Task: estimate the rev-vdW-DF2 result for atomic N on the ferromagnetic Ni(111) surface (the most weakly bound atom of an adsorbed layer of 4.2 N atoms/nm² (2 per cell), with the others left on the surface, most stable site).
Answer: N local vibrational mode (LVM) frequency, lowest of three, host frozen 508 cm⁻¹, N local vibrational mode (LVM) frequency, middle of three, host frozen 512 cm⁻¹ and ν<sub>max</sub>(N) (highest of 3 modes, fixed host) 569 cm⁻¹